First-principles data

CHGNet 0.3.0 (machine-learned potential) run on As2 Ga1 In3 P2 (Amm2, #38), under 2 GPa finished: V/N = 25.3 Å³ per atom